Calculated properties

compound	system	method	remark	binding energy (positive if bound) relative to 2 separate atoms of interstitial H 6.0 Å into the amorphous InGaZnO4, Fermi level at the CBM of amorphous InGaZnO4 [eV]
V_O–2H complex near the interface of a-SiO2 on a-InGaZnO4	3.1 Å deep in a-InGaZnO4, measured from interface 2	HSE06	one site in one model; not checked against measurements	-0.64